With MACE-MPA-0 (machine-learned potential), we obtain for cubic Y₂Ni₆B (#225) (remark: without LO-TO splitting) a highest zone-center phonon of 498 cm-1.
With PBEsol, we obtain for monoclinic Pb₂Ti₃O₈ (#12) (remark: without LO-TO splitting) a highest zone-center phonon of 662 cm-1.